Computed values

Calculations on Si (space group Fd-3m) (in tension along [100], other stresses relaxed) with DFT-r2SCAN yield an E_strain at tensile strain ε = 15% of 193.8 meV/atom, an E_strain at tensile strain ε = 17.5% of 261.5 meV/atom, an E_strain at tensile strain ε = 20% of 337.2 meV/atom, an E_strain at tensile strain ε = 22.5% of 419.1 meV/atom, an E_strain at tensile strain ε = 25% of 505.0 meV/atom and an E_strain at tensile strain ε = 27.5% of 592.8 meV/atom.